[RPBE//rev-vdW-DF2] reaction 3 Mo(C6H6)2(g) + 6 SiH2Cl2(g) → Mo3Si(s) + 6 C6H6(g) + SiCl4(g) + 4 SiCl2(g) + 6 H2(g) (remark: this method missed its lab check, putting depositions too far uphill): electronic energy change of the reaction, ΔE = -1.34 eV, Gibbs free energy of reaction at 200 °C and 1 bar partial pressure of each gas = -6.97 eV, Gibbs free energy of reaction at 300 °C and 1 bar partial pressure of each gas = -8.06 eV, Gibbs free energy of reaction at 400 °C and 1 bar partial pressure of each gas = -9.15 eV
[r²SCAN+rVV10//rev-vdW-DF2] reaction Al(CH3CH(CH2)CH3)3(g) + Rh(CH2CHCH2)3(g) → RhAl(s) + 3 CH3C(CH2)CH3(g) + 3 CH2CCH2(g) + 3 H2(g) (remark: this method missed its lab check, putting depositions too far uphill): electronic energy change of the reaction, ΔE = 4.14 eV, Gibbs free energy of reaction at 200 °C and 1 bar partial pressure of each gas = -1.88 eV, Gibbs free energy of reaction at 300 °C and 1 bar partial pressure of each gas = -2.93 eV, Gibbs free energy of reaction at 400 °C and 1 bar partial pressure of each gas = -3.98 eV
[RPBE//rev-vdW-DF2] reaction Ir(acac)(CO)2(g) + 6 O2(g) → Ir(s) + 7 CO2(g) + 3/2 H2(g) + 2 H2O(g), acac: acetylacetonate (remark: this method missed its lab check, putting depositions too far uphill): electronic energy change of the reaction, ΔE = -24.57 eV, Gibbs free energy of reaction at 200 °C and 1 bar partial pressure of each gas = -26.62 eV, Gibbs free energy of reaction at 300 °C and 1 bar partial pressure of each gas = -27.02 eV, Gibbs free energy of reaction at 400 °C and 1 bar partial pressure of each gas = -27.41 eV
[optB88-vdW//rev-vdW-DF2] the reaction TaCp(CO)4(g) + 5/2 SiH2Cl2(g) → TaSi2(s) + 1/2 SiCl2(g) + 5/2 C2H2(g) + 4 CO(g) + 1/2 H2(g) + 4 HCl(g) (remark: this method missed its lab check, putting depositions too far uphill): electronic energy change of the reaction, ΔE = 11.70 eV, Gibbs free energy of reaction at 200 °C and 1 bar partial pressure of each gas = 5.69 eV, Gibbs free energy of reaction at 300 °C and 1 bar partial pressure of each gas = 4.55 eV, Gibbs free energy of reaction at 400 °C and 1 bar partial pressure of each gas = 3.42 eV
[optB88-vdW//rev-vdW-DF2] reaction Ru(acac)3(g) + 3/2 CH3OH(g) → Ru(s) + 6 C2H4(g) + 3 CO2(g) + 3/2 HCHO(g), acac: acetylacetonate (remark: this method missed its lab check, putting depositions too far uphill): electronic energy change of the reaction, ΔE = 4.76 eV, Gibbs free energy of reaction at 200 °C and 1 bar partial pressure of each gas = -1.79 eV, Gibbs free energy of reaction at 300 °C and 1 bar partial pressure of each gas = -3.02 eV, Gibbs free energy of reaction at 400 °C and 1 bar partial pressure of each gas = -4.22 eV
[r²SCAN+rVV10//rev-vdW-DF2] the reaction 5 Al(N(CH3)2)3(g) + TiCpCl3(g) → TiAl2(s) + 3 AlCl(g) + 15 CH3NCH2(g) + 5/2 C2H2(g) + 15/2 H2(g) (remark: this method missed its lab check, putting depositions too far uphill): electronic energy change of the reaction, ΔE = 35.32 eV, Gibbs free energy of reaction at 200 °C and 1 bar partial pressure of each gas = 16.24 eV, Gibbs free energy of reaction at 300 °C and 1 bar partial pressure of each gas = 12.89 eV, Gibbs free energy of reaction at 400 °C and 1 bar partial pressure of each gas = 9.53 eV
[r²SCAN+rVV10//rev-vdW-DF2] net ALD reaction Ni(CO)4(g) + 2 SiH3CH3(g) → NiSi2(s) + 2 CH4(g) + 2 H2(g) + 4 CO(g) (remark: this method missed its lab check, putting depositions too far uphill): electronic energy change of the reaction, ΔE = 1.01 eV, Gibbs free energy of reaction at 200 °C and 1 bar partial pressure of each gas = -1.99 eV, Gibbs free energy of reaction at 300 °C and 1 bar partial pressure of each gas = -2.58 eV, Gibbs free energy of reaction at 400 °C and 1 bar partial pressure of each gas = -3.16 eV
[RPBE//rev-vdW-DF2] reaction MoF6(g) + 7/2 SiH4(g) → MoSi2(s) + 3/2 SiF4(g) + 7 H2(g) (remark: this method missed its lab check, putting depositions too far uphill): electronic energy change of the reaction, ΔE = -7.21 eV, Gibbs free energy of reaction at 200 °C and 1 bar partial pressure of each gas = -9.26 eV, Gibbs free energy of reaction at 300 °C and 1 bar partial pressure of each gas = -9.65 eV, Gibbs free energy of reaction at 400 °C and 1 bar partial pressure of each gas = -10.06 eV
[RPBE//rev-vdW-DF2] reaction MoH2Cp2(g) + 20 H2O(g) → Mo(s) + 10 CO2(g) + 26 H2(g) (remark: this method missed its lab check, putting depositions too far uphill): electronic energy change of the reaction, ΔE = 7.07 eV, Gibbs free energy of reaction at 200 °C and 1 bar partial pressure of each gas = -4.90 eV, Gibbs free energy of reaction at 300 °C and 1 bar partial pressure of each gas = -6.48 eV, Gibbs free energy of reaction at 400 °C and 1 bar partial pressure of each gas = -8.13 eV
[RPBE//rev-vdW-DF2] reaction Rh(hfac)(CO)2(g) + CH3CH(CH3)OH(g) → Rh(s) + 1/2 Hhfac(g) + CH3C(CH3)O(g) + CHF3(g) + 1/4 C2H4(g) + 3 CO(g), Hhfac: hexafluoroacetylacetone (enol), hfac: hexafluoroacetylacetonate (remark: this method missed its lab check, putting depositions too far uphill): electronic energy change of the reaction, ΔE = 1.84 eV, Gibbs free energy of reaction at 200 °C and 1 bar partial pressure of each gas = -1.33 eV, Gibbs free energy of reaction at 300 °C and 1 bar partial pressure of each gas = -1.93 eV, Gibbs free energy of reaction at 400 °C and 1 bar partial pressure of each gas = -2.51 eV
[optB88-vdW//rev-vdW-DF2] reaction 3 AlH3(N(CH3)3)(g) + Ni(CO)4(g) → NiAl3(s) + 3 N(CH3)3(g) + 4 CO(g) + 9/2 H2(g) (remark: this method missed its lab check, putting depositions too far uphill): electronic energy change of the reaction, ΔE = 1.71 eV, Gibbs free energy of reaction at 200 °C and 1 bar partial pressure of each gas = -3.11 eV, Gibbs free energy of reaction at 300 °C and 1 bar partial pressure of each gas = -4.04 eV, Gibbs free energy of reaction at 400 °C and 1 bar partial pressure of each gas = -4.96 eV
[optB88-vdW//rev-vdW-DF2] reaction NbBr5(g) + Si2Cl6(g) + 11/2 H2(g) → NbSi2(s) + 5 HBr(g) + 6 HCl(g) (remark: this method missed its lab check, putting depositions too far uphill): electronic energy change of the reaction, ΔE = 7.30 eV, Gibbs free energy of reaction at 200 °C and 1 bar partial pressure of each gas = 4.70 eV, Gibbs free energy of reaction at 300 °C and 1 bar partial pressure of each gas = 4.18 eV, Gibbs free energy of reaction at 400 °C and 1 bar partial pressure of each gas = 3.67 eV
[optB88-vdW//rev-vdW-DF2] reaction 5/2 [Al(N(CH3)2)3]2(g) + TaCl5(g) → Ta(s) + 5 Al(N(CH3)2)2Cl(g) + 5 CH3NCH2(g) + 5/2 H2(g) (remark: this method missed its lab check, putting depositions too far uphill): electronic energy change of the reaction, ΔE = 10.81 eV, Gibbs free energy of reaction at 200 °C and 1 bar partial pressure of each gas = 2.35 eV, Gibbs free energy of reaction at 300 °C and 1 bar partial pressure of each gas = 0.80 eV, Gibbs free energy of reaction at 400 °C and 1 bar partial pressure of each gas = -0.75 eV
[RPBE//rev-vdW-DF2] the reaction 2 Ni(acac)2(g) + SiCl4(g) + 16 H2(g) → Ni2Si(s) + 10 C2H4(g) + 4 HCl(g) + 8 H2O(g), acac: acetylacetonate (remark: this method missed its lab check, putting depositions too far uphill): electronic energy change of the reaction, ΔE = -0.26 eV, Gibbs free energy of reaction at 200 °C and 1 bar partial pressure of each gas = -2.89 eV, Gibbs free energy of reaction at 300 °C and 1 bar partial pressure of each gas = -3.78 eV, Gibbs free energy of reaction at 400 °C and 1 bar partial pressure of each gas = -4.62 eV
[optB88-vdW//rev-vdW-DF2] the reaction 20 CoSi2(s) + Co(iPr-dad)2(g) → Si3N4(s) + 21 CoSi(s) + 16 SiC(s) + 16 H2(g), iPr-dad: 1,4-diisopropyl-1,4-diazabutadiene (remark: this method missed its lab check, putting depositions too far uphill): electronic energy change of the reaction, ΔE = -12.04 eV, Gibbs free energy of reaction at 200 °C and 1 bar partial pressure of each gas = -22.54 eV, Gibbs free energy of reaction at 300 °C and 1 bar partial pressure of each gas = -24.02 eV, Gibbs free energy of reaction at 400 °C and 1 bar partial pressure of each gas = -25.49 eV
[rev-vdW-DF2] reaction 5/4 [Al(N(CH3)2)3]2(g) + NiCp(NO)(g) + 1/10 H2(g) → NiAl(s) + 1/2 Al(N(CH3)2)3(g) + AlCp(g) + 3/5 HN(CH3)2(g) + 27/5 CH3NCH2(g) + NH3(g) + H2O(g) (remark: this method missed its lab check, putting depositions too far uphill): electronic energy change of the reaction, ΔE = 6.55 eV, Gibbs free energy of reaction at 200 °C and 1 bar partial pressure of each gas = 0.20 eV, Gibbs free energy of reaction at 300 °C and 1 bar partial pressure of each gas = -1.01 eV, Gibbs free energy of reaction at 400 °C and 1 bar partial pressure of each gas = -2.21 eV